Computed values

According to r2SCAN+rVV10, an N atom (in H3N2; bonded to 2 H and N, and to In of the surface) of the adsorbed product of the step N2H4 → NHNH2* + H* (N2H4 dissociates at a bond to H) on bare InP(110) (coverage 0.68 per nm²) (remark: the product may have lower forms) has a smallest bonded N–H distance of 1.02 Å, a longest N–H bond length of 1.03 Å, an interatomic distance between bonded N atoms of 1.46 Å, a distance from adsorbate N to the bonded surface In atom of 2.39 Å and a vertical position with respect to the top non-H surface atom prior to adsorption of 1.2 Å.